Computed values

Calculations on the (11-20) surface of SrNiF6 (R-3m) (10.7 Å film) with LDA+U (remark: doubtful: it includes the strain energy of another functional's geometry) yield a specific surface energy of 0.4 J/m2.
With r²SCAN, we obtain for the (0001) surface of Ru3Co (P6_3/mmc) (8.3 Å film) (remark: doubtful: it includes the strain energy of another functional's geometry) a specific surface energy of 2.7 J/m2.
Calculations on the (10-11) surface of hexagonal zinc metatitanate (8.4 Å film) with GGA-PBEsol yield a specific surface energy of 1.2 J/m2.
With r²SCAN, we obtain for the (11-20) surface of FeCo7 (P-6m2) (6.1 Å film) (remark: doubtful: the cells may differ in a second way, such as a distortion that only some of them made, so their differences needn't come from the stated change) a specific surface energy of 2.3 J/m2.
With HSE, we obtain for the (010) surface of VGaO3 (Cmcm) (12.1 Å film) (remark: not the ground state; doubtful: the cells may be in different spin or electronic states, so their differences needn't come from the stated change) a specific surface energy of 0.8 J/m2.
With GGA-PBEsol, we obtain for the (0 1 0) surface of Cs2SrZn2Se4 (C2/m) (4.2 Å film) a specific surface energy of 0.4 J/m2.
Calculations on the (0001) surface of Ag8Cu (P-31m) (13.9 Å film) with HSE03 (remark: doubtful: it includes the strain energy of another functional's geometry) yield a specific surface energy of 0.8 J/m2.
Calculations on the (1 1 0) surface of Ni2CuAl3 (P4/mmm) (4.1 Å film) with GGA-PBEsol yield a specific surface energy of 1.6 J/m2.
Calculations on the (11-20) surface of LaCrAs2 (R-3m) (6.0 Å film) with WC (remark: doubtful: it includes the strain energy of another functional's geometry) yield a specific surface energy of 1.3 J/m2.
With GGA-PBEsol, we obtain for the (10-10) surface of LiInSe2 (R-3m) (5.6 Å film) a specific surface energy of 0.6 J/m2.
Calculations on the (11-20) surface of TiZnGa (P-6m2) (8.4 Å film) with HSE (remark: doubtful: it includes the strain energy of another functional's geometry) yield a specific surface energy of 1.5 J/m2.
Calculations on the (010) surface of Sc3In2Se6 (C2/m) (11.5 Å film) with HSE (remark: doubtful: it includes the strain energy of another functional's geometry) yield a specific surface energy of 0.7 J/m2.
With r²SCAN, we obtain for the (010) surface of RuAgO4 (P-1) (14.4 Å film) a specific surface energy of 0.4 J/m2.
Calculations on the (010) surface of Cd3Se2Te (Fdd2) (6.6 Å film) with r²SCAN+D3(BJ)-ATM+SOC (remark: doubtful: it includes the strain energy of another functional's geometry) yield a specific surface energy of 0.4 J/m2.
With vdW-DF-C09, we obtain for the (1 0 1) surface of Cr2Rh3Zn (P4/mmm) (5.7 Å film) (remark: doubtful: it includes the strain energy of another functional's geometry) a specific surface energy of 2.8 J/m2.
Calculations on the (0 1 0) surface of FrPbBi (Imm2) (10.8 Å film) with HSE yield a specific surface energy of 0.1 J/m2.
Calculations on the (1 1 0) surface of Mn8Si (I4/mmm) (20.8 Å film) with SevenNet-l3i5 (machine-learned potential) yield a specific surface energy of 2.8 J/m2.
With r²SCAN, we obtain for the (10-10) surface of Hf3Au2CuAl3 (P-62m) (11.6 Å film) a specific surface energy of 2.0 J/m2.
With MACE-MPA-0 (machine-learned potential), we obtain for the (100) surface of YPt5Al2 (I4/mmm) (8.1 Å film) a specific surface energy of 1.5 J/m2.
With SOGGA, we obtain for the (1 0 0) surface of Co3Ag2Al (C2/m) (16.2 Å film) (remark: doubtful: it includes the strain energy of another functional's geometry) a specific surface energy of 2.0 J/m2.
Calculations on the (1 1 0) surface of Sr4ZnIn (P4/mmm) (11.2 Å film) with SevenNet-0 (machine-learned potential) yield a specific surface energy of 0.3 J/m2.
With r²SCAN, we obtain for the (1 0 0) surface of IrF4 (iridium(IV) fluoride) (Fdd2) (14.0 Å film) a specific surface energy of 0.7 J/m2.
Calculations on the (11-20) surface of InAl3PAs3 (R3m) (10.1 Å film) with r²SCAN+SOC (remark: doubtful: it includes the strain energy of another functional's geometry) yield a specific surface energy of 0.8 J/m2.
Calculations on the (1 1 0) surface of V4CrIr5 (P4/mmm) (7.6 Å film) with r²SCAN+rVV10 (remark: doubtful: it includes the strain energy of another functional's geometry) yield a specific surface energy of 3.7 J/m2.
Calculations on the (10-10) surface of Ni3Au2CuSn6 (P-3m1) (7.0 Å film) with GGA-PBEsol yield a specific surface energy of 1.1 J/m2.
With HSE, we obtain for the (11-20) surface of Sr2MgZn (R3m) (9.5 Å film) (remark: doubtful: it includes the strain energy of another functional's geometry) a specific surface energy of 0.5 J/m2.
Calculations on the (1 1 0) surface of Tl2Cu2SnSe4 (Fmm2) (16.0 Å film) with GGA-PBEsol yield a specific surface energy of 0.2 J/m2.
With MEAM (force field), we obtain for the (1 0 0) surface of Mn2Fe3 (C2/m) (17.2 Å film) a specific surface energy of 1.9 J/m2.
With GGA-PBEsol, we obtain for the (0 0 1) surface of IrSb2 (P2_1/c) (9.1 Å film) a specific surface energy of 1.1 J/m2.
Calculations on the (0001) surface of W3Mo2 (R-3m) (13.6 Å film) with WC (remark: doubtful: it includes the strain energy of another functional's geometry) yield a specific surface energy of 3.9 J/m2.
With GGA-PBEsol, we obtain for the (010) surface of ScIn3S6 (P21/m) (3.8 Å film) a specific surface energy of 0.3 J/m2.
With HSE, we obtain for the (11-20) surface of HCoOCl (P6_3mc) (4.9 Å film) a specific surface energy of 0.3 J/m2.